Q: What does r²SCAN shifted to the HSE06 gap give for ZnSiTeO6 (P-31c)?
A: The RI (long-wavelength limit) is 1.88, the ε_inf is 3.53, the refractive index n (λ = 589 nm) is 1.91, the optical birefringence (λ → ∞) is 0.092, the birefringence at 589 nm is 0.096 and the Abbe coefficient is 49.

Task: estimate the r²SCAN+rVV10 shifted to the HSE06 gap result for ordered AgI0.25Br0.75 (I-42m).
Answer: RI (long-wavelength limit) 2.03, ε_inf 4.11, refractive index n (λ = 589 nm) 2.15, optical birefringence (λ → ∞) 0.004, birefringence at 589 nm 0.004 and direct-transition absorption onset at α = 1 × 10⁴ cm⁻¹ 2.41 eV

Task: estimate the r²SCAN shifted to the HSE06 gap result for TlAg2AsO4 (I-42m).
Answer: RI (long-wavelength limit) 2.10, ε_inf 4.41, refractive index n (λ = 589 nm) 2.18, optical birefringence (λ → ∞) 0.030, birefringence at 589 nm 0.039 and Abbe coefficient 18

Q: What does r²SCAN shifted to the HSE06 gap give for Ca2ZnAsP (P21/m)?
A: The RI (long-wavelength limit) is 2.96, the ε_inf is 8.79, the refractive index n (λ = 589 nm) is 3.59, the optical birefringence (λ → ∞) is 0.148, the birefringence at 589 nm is 0.435 and the direct-transition absorption onset at α = 1 × 10⁴ cm⁻¹ is 2.05 eV.

Q: What does r²SCAN+U shifted to the HSE06 gap give for Ba2YCoO5 (P21)?
A: The RI (long-wavelength limit) is 1.97, the ε_inf is 3.88, the refractive index n (λ = 589 nm) is 2.03, the optical birefringence (λ → ∞) is 0.047, the birefringence at 589 nm is 0.057 and the Abbe coefficient is 19.

Task: estimate the r²SCAN+U shifted to the HSE06 gap result for Li2MnIrO6 (C2).
Answer: RI (long-wavelength limit) 2.53, ε_inf 6.38, refractive index n (λ = 589 nm) 2.94, optical birefringence (λ → ∞) 0.286, birefringence at 589 nm 0.231 and direct-transition absorption onset at α = 1 × 10⁴ cm⁻¹ 1.97 eV

Q: What does r²SCAN+rVV10 shifted to the HSE06 gap give for Rb2SiSeS2 (C2/m)?
A: The RI (long-wavelength limit) is 1.94, the ε_inf is 3.75, the refractive index n (λ = 589 nm) is 1.99, the optical birefringence (λ → ∞) is 0.130, the birefringence at 589 nm is 0.156 and the Abbe coefficient is 22.

Q: What does r²SCAN+rVV10 shifted to the HSE06 gap give for Ba2ZnSbP (P21/m)?
A: The RI (long-wavelength limit) is 3.04, the ε_inf is 9.22, the refractive index n (λ = 589 nm) is 3.69, the optical birefringence (λ → ∞) is 0.551, the birefringence at 589 nm is 0.873 and the direct-transition absorption onset at α = 1 × 10⁴ cm⁻¹ is 1.41 eV.

Q: What does r²SCAN+rVV10 shifted to the HSE06 gap give for KTlPb2Cl6 (R3)?
A: The RI (long-wavelength limit) is 1.94, the ε_inf is 3.77, the refractive index n (λ = 589 nm) is 2.01, the optical birefringence (λ → ∞) is 0.040, the birefringence at 589 nm is 0.044 and the Abbe coefficient is 19.

Q: What does r²SCAN shifted to the HSE06 gap give for Sb6O13 (Imm2)?
A: The RI (long-wavelength limit) is 1.98, the ε_inf is 3.91, the refractive index n (λ = 589 nm) is 2.03, the optical birefringence (λ → ∞) is 0.079, the birefringence at 589 nm is 0.087 and the Abbe coefficient is 27.

Task: estimate the r²SCAN shifted to the HSE06 gap result for K3Na3ZnF8 (R-3m).
Answer: RI (long-wavelength limit) 1.37, ε_inf 1.87, refractive index n (λ = 589 nm) 1.37, optical birefringence (λ → ∞) 0.004, birefringence at 589 nm 0.004 and Abbe coefficient 98

Task: estimate the r²SCAN+rVV10 shifted to the HSE06 gap result for C7H9N3O (P21/c).
Answer: RI (long-wavelength limit) 1.84, ε_inf 3.38, refractive index n (λ = 589 nm) 1.92, optical birefringence (λ → ∞) 0.318, birefringence at 589 nm 0.396 and Abbe coefficient 13

Task: estimate the r²SCAN shifted to the HSE06 gap result for Mg2SiO4 (I-42d).
Answer: RI (long-wavelength limit) 1.61, ε_inf 2.59, refractive index n (λ = 589 nm) 1.62, optical birefringence (λ → ∞) 0.005, birefringence at 589 nm 0.005 and Abbe coefficient 71
Experimentally, Mg2SiO4 (forsterite) has a refractive index of 1.67 (at 589 nm, single value for birefringent crystal). Experimentally, Mg2SiO4 (forsterite, Pnma) has a size of the birefringence of 0.035 (at 589 nm, gamma minus alpha).

Task: estimate the r²SCAN+rVV10 shifted to the HSE06 gap result for Rb2PdPt2S4 (Fmmm).
Answer: RI (long-wavelength limit) 2.54, ε_inf 6.44, refractive index n (λ = 589 nm) 2.80, optical birefringence (λ → ∞) 0.071, birefringence at 589 nm 0.172 and direct-transition absorption onset at α = 1 × 10⁴ cm⁻¹ 1.83 eV

Q: What does r²SCAN+U shifted to the HSE06 gap give for FrUBr6 (R-3m)?
A: The RI (long-wavelength limit) is 1.84, the ε_inf is 3.40, the refractive index n (λ = 589 nm) is 1.94, the optical birefringence (λ → ∞) is 0.001, the birefringence at 589 nm is 0.004 and the Abbe coefficient is 8.9.

Task: estimate the r²SCAN shifted to the HSE06 gap result for ZrTeO5 (C2/c).
Answer: RI (long-wavelength limit) 1.97, ε_inf 3.88, refractive index n (λ = 589 nm) 2.01, optical birefringence (λ → ∞) 0.145, birefringence at 589 nm 0.160 and Abbe coefficient 37

Task: estimate the r²SCAN shifted to the HSE06 gap result for K2PdCl2F4 (I4/mmm).
Answer: RI (long-wavelength limit) 1.82, ε_inf 3.31, refractive index n (λ = 589 nm) 1.90, optical birefringence (λ → ∞) 0.327, birefringence at 589 nm 0.426 and Abbe coefficient 12

Q: What does r²SCAN+rVV10 shifted to the HSE06 gap give for C14H14CuN4O8 (P-1)?
A: The RI (long-wavelength limit) is 1.70, the ε_inf is 2.88, the refractive index n (λ = 589 nm) is 1.72, the optical birefringence (λ → ∞) is 0.214, the birefringence at 589 nm is 0.222 and the Abbe coefficient is 42.

Q: What does r²SCAN shifted to the HSE06 gap give for PbAlO(BO3) (Pbcn)?
A: The RI (long-wavelength limit) is 1.96, the ε_inf is 3.84, the refractive index n (λ = 589 nm) is 2.01, the optical birefringence (λ → ∞) is 0.078, the birefringence at 589 nm is 0.096 and the Abbe coefficient is 27.

Task: estimate the r²SCAN shifted to the HSE06 gap result for BaMgTe2O7 (Ama2).
Answer: RI (long-wavelength limit) 1.92, ε_inf 3.70, refractive index n (λ = 589 nm) 1.97, optical birefringence (λ → ∞) 0.095, birefringence at 589 nm 0.109 and Abbe coefficient 31

Q: What does r²SCAN+rVV10 shifted to the HSE06 gap give for C10H8Cl2I2N2Pt (C2/c)?
A: The RI (long-wavelength limit) is 1.96, the ε_inf is 3.84, the refractive index n (λ = 589 nm) is 2.03, the optical birefringence (λ → ∞) is 0.339, the birefringence at 589 nm is 0.385 and the Abbe coefficient is 20.

Q: What does r²SCAN shifted to the HSE06 gap give for Bi2O2(SeO4) (Ccce)?
A: The RI (long-wavelength limit) is 2.21, the ε_inf is 4.88, the refractive index n (λ = 589 nm) is 2.28, the optical birefringence (λ → ∞) is 0.034, the birefringence at 589 nm is 0.041 and the Abbe coefficient is 24.

Task: estimate the r²SCAN+rVV10 shifted to the HSE06 gap result for NH4VO2(HPO4) (Pca21).
Answer: RI (long-wavelength limit) 1.81, ε_inf 3.26, refractive index n (λ = 589 nm) 1.85, optical birefringence (λ → ∞) 0.165, birefringence at 589 nm 0.199 and Abbe coefficient 22

Task: estimate the r²SCAN+rVV10 shifted to the HSE06 gap result for BaAu2SnS4 (C2221).
Answer: RI (long-wavelength limit) 2.65, ε_inf 7.00, refractive index n (λ = 589 nm) 2.97, optical birefringence (λ → ∞) 0.257, birefringence at 589 nm 0.324 and direct-transition absorption onset at α = 1 × 10⁴ cm⁻¹ 1.87 eV

Q: What does r²SCAN+U+rVV10 shifted to the HSE06 gap give for HoCrBr6 (C2)?
A: The RI (long-wavelength limit) is 2.00, the ε_inf is 4.00, the refractive index n (λ = 589 nm) is 2.08, the optical birefringence (λ → ∞) is 0.044, the birefringence at 589 nm is 0.054 and the Abbe coefficient is 14.

Task: estimate the r²SCAN shifted to the HSE06 gap result for CeZr2N4 (R-3m).
Answer: RI (long-wavelength limit) 2.95, ε_inf 8.72, refractive index n (λ = 589 nm) 3.25, optical birefringence (λ → ∞) 0.145, birefringence at 589 nm 0.153 and direct-transition absorption onset at α = 1 × 10⁴ cm⁻¹ 2.56 eV

Q: What does r²SCAN shifted to the HSE06 gap give for Sr5Ti2N6 (P-1)?
A: The RI (long-wavelength limit) is 2.38, the ε_inf is 5.67, the refractive index n (λ = 589 nm) is 2.54, the optical birefringence (λ → ∞) is 0.070, the birefringence at 589 nm is 0.085 and the direct-transition absorption onset at α = 1 × 10⁴ cm⁻¹ is 2.95 eV.

Q: What does r²SCAN+rVV10 shifted to the HSE06 gap give for Cs3TbEr2S6 (C2/m)?
A: The RI (long-wavelength limit) is 2.18, the ε_inf is 4.75, the refractive index n (λ = 589 nm) is 2.28, the optical birefringence (λ → ∞) is 0.053, the birefringence at 589 nm is 0.066 and the Abbe coefficient is 16.

Task: estimate the r²SCAN shifted to the HSE06 gap result for double perovskite LiNd2IrO6.
Answer: RI (long-wavelength limit) 2.54, ε_inf 6.44, refractive index n (λ = 589 nm) 2.44, optical birefringence (λ → ∞) 0.212, birefringence at 589 nm 0.763 and direct-transition absorption onset at α = 1 × 10⁴ cm⁻¹ 1.61 eV

Task: estimate the r²SCAN shifted to the HSE06 gap result for K3YTa2O8 (P-3m1).
Answer: RI (long-wavelength limit) 1.75, ε_inf 3.05, refractive index n (λ = 589 nm) 1.77, optical birefringence (λ → ∞) 0.065, birefringence at 589 nm 0.069 and Abbe coefficient 44

Q: What does r²SCAN shifted to the HSE06 gap give for Rb3TlPu2O9 (P-3m1)?
A: The RI (long-wavelength limit) is 2.55, the ε_inf is 6.52, the refractive index n (λ = 589 nm) is 3.57, the optical birefringence (λ → ∞) is 0.027, the birefringence at 589 nm is 0.474 and the direct-transition absorption onset at α = 1 × 10⁴ cm⁻¹ is 1.83 eV.

Task: estimate the r²SCAN+U shifted to the HSE06 gap result for Li2MoOF5 (Cm).
Answer: RI (long-wavelength limit) 1.70, ε_inf 2.89, refractive index n (λ = 589 nm) 1.73, optical birefringence (λ → ∞) 0.269, birefringence at 589 nm 0.299 and Abbe coefficient 32